Compound  Case  Theory  Remark  Franck–Condon level for the +1 → 0 charge change, measured up from the VBM of monolayer MoS2 [eV]  Relaxation energy after the vertical transition from charge +1 to 0 [eV]  Mass-weighted atomic displacement on charge capture or emission, ΔQ (+1/0) [amu^½ Å]
O interstitial near the amorphous HfO2/monolayer MoS2 interface  0.4 Å into the monolayer MoS2 from interface 1, bonded to 3 Hf at charge +1, bonded to 3 Hf at charge -2  HSE06+D3(BJ)  one site in one model; one charge is only metastable; the glass itself may hold the carrier; includes a wider rearrangement of the stack; the defect moves or rebonds away from this site; not converged with the cell's size; its depth differs with its charge; this method missed its lab check; includes rebonding  2.13  2.73  29.0